Crystal; System; Theory; Remark; Normal-component kinetic energy of the leaving fragment at 20.04 fs [eV]; Normal-component kinetic energy of the leaving fragment at 38.04 fs [eV]; Normal-component kinetic energy of the leaving fragment at 62.04 fs [eV]; Normal-component kinetic energy of the leaving fragment at 92.04 fs [eV]; Normal-component kinetic energy of the leaving fragment at 131.04 fs [eV]; Normal-component kinetic energy of the leaving fragment at 182.04 fs [eV]
reconstructed clean monoclinic HfO2(001) in which each replaced O then gave way to 2 Cl, at 2.8 per nm²; recoil ejection of HfCl2 from the surface, one trajectory at a recoil energy of 11.56 eV, collective outward-normal kick to HfCl2 including bridging ligands, 3 Hf-O and 2 Cl-Hf surface bonds, Hf 2.27 Å below the highest atom, 1.06 nm² cell, 0 K, departing species defined as the kicked atoms and any ligands hanging on them, excluding any that split off; r²SCAN molecular dynamics; may be off, as the trajectory didn't conserve energy well; 9.58; 6.88; 4.22; 2.85; 1.65; 0.95